Simulation summary

r2SCAN+rVV10 gives a free-standing (001) film of 6 cation layers cut from monoclinic (P21/c) HfO2 (with 1 H2O taken up on each face per 26 Å² cell) (remark: not checked against measurements; sensitive to the arrangement of H; the k-mesh can miss a band edge) an average ionization potential of the two surfaces of 7.12 eV, a depth of the conduction band minimum below the vacuum level, averaged over both faces of 2.46 eV and a computed electronic band gap (counting any surface states) of 4.66 eV.
r2SCAN+rVV10 gives a free-standing (111) film of 5 cation layers cut from monoclinic (P21/c) ZrO2 (with 1 NH3 taken up on each face per 49 Å² cell) (remark: not checked against measurements; sensitive to the arrangement of H; the k-mesh can miss a band edge) an average ionization potential of the two surfaces of 6.03 eV, a depth of the conduction band minimum below the vacuum level, averaged over both faces of 1.75 eV and a computed electronic band gap (counting any surface states) of 4.29 eV.
one-shot HSE06 on r2SCAN+rVV10 orbitals and geometries predicts that an m-Hf0.5Zr0.5O2 (110) slab in vacuum (P21/c, 8 cation layers) (Hf and Zr on alternate atomic planes, top and bottom surfaces each with 2 × (2 F in place of one O) per 38 Å² cell) (remark: not checked against measurements; the k-mesh can miss a band edge) has an IE (higher-E_vac face) of 10.55 eV, an IE (lower-E_vac face) of 10.48 eV, a χ (face with higher E_vac) of 4.81 eV, an electron affinity (E_vac − EC), lower-E_vac surface of 4.75 eV and a computed electronic band gap (counting any surface states) of 5.73 eV.